{"formula": "Ru2Al3", "sg": "I4/mmm", "case": "Ar migration by the interstitial mechanism, at the highest saddle for diffusion in three dimensions, Ar next to 4 Al and 2 Ru", "xc": "r²SCAN", "d_min(Ar-Al) [Å]": 2.06, "d_min(Ar-Ru) [Å]": 2.45, "separation of the argon atom from the closest ideal Ar-neighboring aluminum lattice site [Å]": 1.38, "Ar jump distance [Å]": 2.40}